First-principles data

Within r2SCAN+rVV10, the reaction Zn(C2H5)2(g) → ZnC2H5* + C2H5* (dissociative adsorption; ZnC2H5 goes to the N atom and C2H5 to the Al atom) at two bonded surface atoms (bare Al and bare N) on clean AlN(10-10) (1.23 nm² cell) is found to have a zero-point correction to the energy of reaction, from isolated reactants to the product of 0.01 eV.

Within r2SCAN+rVV10, the reaction Ge2H5* + H* → GeH2* + GeH4(g) (elimination from an adsorbed fragment; the group's GeH3 leaves with the other site's H, and its Ge atom bonds to that site) at the two atoms of one dimer (Si-Ge2H5 and Si-H) on (2×1)-reconstructed Si(001) slab with the remaining surface sites capped by H atoms (cell area 2.36 nm²) (remark: other bonds change too) is found to have a zero-point contribution to the reaction energy, products at infinite separation of -0.08 eV.